Simulation summary

r2SCAN and r2SCAN+rVV10 gives AgIn3Se5 (space group P1) (remark: signs depend on the cell's orientation) a Pockels coefficient (r52) of 3.27 pm/V, a Pockels coefficient (r42) of 1.21 pm/V, a Pockels coefficient (r51) of 1.13 pm/V, a Pockels coefficient (r23) of 0.95 pm/V, a Pockels coefficient (r13) of 0.90 pm/V and a Pockels coefficient (r61) of 0.83 pm/V. r²SCAN predicts that Ge3O4 (space group P42/mbc) (at 600 K) has a lattice thermal conductivity within one 100 nm grain (a) of 2.5 W/(m K), a lattice thermal conductivity within one 100 nm grain (b) of 2.5 W/(m K) and a lattice thermal conductivity within one 100 nm grain (c) of 5.0 W/(m K). r²SCAN gives the Si 2p core level of orthorhombic ZnSiN2 (reference: silicon, in space group 227) a binding energy from the valence band top of 99.37 eV, a binding energy shift of 0.58 eV, an initial state part of the shift of -0.79 eV and a screening part of the shift of 1.37 eV. HSE06 + SOC predicts that electrons in InSn2Br5 (space group I4/mcm) has a Seebeck coefficient at 600 K (doping 1e+18 per cm³) of -570 μV/K, a Seebeck coefficient at 600 K (doping 1e+19 per cm³) of -373 μV/K, a Seebeck coefficient at 600 K (doping 1e+20 per cm³) of -184 μV/K and a Seebeck coefficient at 600 K (doping 1e+21 per cm³) of -78 μV/K. HSE06 + SOC gives holes in the valence band of Cd4Te3Se (space group R3m, no. 160) a Seebeck coefficient at 900 K (doping 1e+18 per cm³) of 544 μV/K, a Seebeck coefficient at 900 K (doping 1e+19 per cm³) of 366 μV/K, a Seebeck coefficient at 900 K (doping 1e+20 per cm³) of 193 μV/K and a Seebeck coefficient at 900 K (doping 1e+21 per cm³) of 88 μV/K. r²SCAN gives Ca2InGaS5 (space group Cmc21, no. 36) (remark: signs depend on the cell's orientation) a second-harmonic coefficient (d31) of -7.58 pm/V, a second-harmonic coefficient (d33) of -3.14 pm/V and a second-harmonic coefficient (d32) of 1.68 pm/V. r2SCAN+U predicts that α-MnMoO4-type CrVO4 (space group C2/m) has a nearest neighbours (V–O) of 1.66 Å and a nearest neighbours (Cr–O) of 1.91 Å. r²SCAN gives Al4SiO8 (space group C2/m) (at 300 K) a median speed (heat carriers along the best direction) of 4.2 km/s and a median lifetime (heat carriers along the best direction) of 5.8 ps.